Calculated properties

At the r²SCAN+rVV10 level, the band of the O-H stretch of OH bonded to La and Si (one mode per cell) at the reacting site after the step La-O-H* + HfCl4 → La-O-HfCl3* + HCl (earlier: LaCp3 binds at O-H and loses Cp as CpH, then H2O replaces the grafted group's Cp with OH, releasing CpH (twice)) on (101) surface of α-cristobalite SiO2 with 4.9 Q³ silanols/nm² (1.6 nm² cell) (remark: the product may have lower forms) shows an average interatomic distance in the bonds that stretch of 0.964 angstrom and a bond-parallel Cartesian force constant k_∥ between the two bonded atoms of 49.1 eV/Å². At the HSE06 on r²SCAN geometries level, an O atom (bonded to 3 Ga; 3.89 Å from the defect) at interstitial H (charge +1; as a hydroxyl; nearest metals Ga at 2.3 Å, Ga at 2.4 Å, Ga at 2.7 Å, Ga at 2.9 Å and Ga at 3.1 Å) in amorphous Ga-Zn oxide (Ga:Zn = 5:1) (remark: such values missed their lab check; a learned potential made the glass) shows a C_Q (e²qQ/h) of ¹⁷O of 6.36 MHz. According to r²SCAN ΔSCF, substitutional Al next to substitutional Mg in C [Fd-3m] (charge -1, atom: Mg with 9 C at 1.82 to 2.10 Å and 1 Al at 2.19 Å, part of the defect) (remark: such values missed their lab check, which had only other elements; one k-point can split like atoms by about 0.3 eV; the frozen core may make Mg's shifts 10 to 20% too large) has a ΔE_B(Mg 2p) relative to Mg_C (q = -2) of 3.71 eV, an initial-state component of the Mg 2p XPS chemical shift, referenced to magnesium substituting for carbon in the -2 charge state of 3.63 eV and a Mg 2p XPS shift due to final-state effects (referenced to magnesium substituting for carbon in the -2 charge state) of 0.08 eV. At the r²SCAN+rVV10 level, Si_Hf–V_O complex at the 180° (100) domain wall in orthorhombic Pca2_1 HfO2 (with the tetragonal pattern reversed and the polar layers in register, charge 0, defect at (0, 0, 0) and (0.25, -0.25, 0.25) of the non-polar parent's cell, 3-fold O site, one defect per 51 Å² of wall) (remark: not checked against measurements; the defect partly reverses its neighbours; the wall is held partway through a step, so it depends on the defects' spacing) shows a binding energy of the defect to the domain wall, positive for attraction of 0.631 eV. According to DFT-r2SCAN, an O atom (bonded to 1 In and 2 Zn; 3.76 Å from the defect) at an O vacancy holding one H (charge +1; as H on metal; the missing O was bonded to 3 In and 1 Zn; nearest metals In at 2.2 Å, In at 2.3 Å, Zn at 2.5 Å, In at 2.6 Å and Ga at 3.3 Å) in amorphous indium gallium zinc oxide with an atomic ratio of In:Ga:Zn = 4:1:1 (remark: not checked against measurements; a learned potential made the glass; without the cell's charged background, about 0.2 eV higher per unit of positive charge; with the core hole its sign may differ) has an initial-state O 1s core-level binding energy shift relative to the O average in the defect-free film of -0.46 eV and a ΔE_B(O 1s, initial state) with respect to the same site in the defect-free cell of 0.28 eV. At the RPBE on r²SCAN geometries level, a Mn-on-Ta substitution in TaN [P-6m2] (rich limits set by the pure elements or spontaneous vacancies, ignoring other compounds) (remark: not checked against measurements) shows a dissolution energy of Mn from bulk Mn (Ta-rich) of 1.91 eV and a dissolution energy of Mn from bulk Mn (N-rich) of 0.02 eV. According to DD-r²SCAN, a Cl-on-C substitution next to F at an interstitial site in 4H-SiC [P6_3mc] (on the hexagonal site of C, net spin 0 μB at charge 0 and 1 μB at charge -1, in a metastable form at charge 0) (remark: a lower electronic state was found; such values missed their lab check) has a ΔE_rel at q = 0, initial geometry q = -1 of 0.63 eV, a mean number of phonons emitted (Huang–Rhys factor) on relaxing in charge state 0 from the charge -1 geometry of 12, an effective mode energy in charge state 0, one-dimensional 0/-1 configuration coordinate of 47 meV, a ΔE_rel at q = -1, initial geometry q = 0 of 0.54 eV, a mean number of phonons emitted (Huang–Rhys factor) on relaxing in charge state -1 from the charge 0 geometry of 11 and an effective mode energy in charge state -1, one-dimensional 0/-1 configuration coordinate of 44 meV. According to DD-PBE0 on HSE06 geometries, a Sr-on-Hf substitution next to a W-on-Hf substitution in monoclinic HfO2 (charge -1, spin 1/2, about C1 symmetry, nucleus: Hf with 7 O at 2.04 to 2.22 Å, 3.39 Å from the atom with the most spin) has a Voronoi atomic spin population ρ of 0.006 electrons.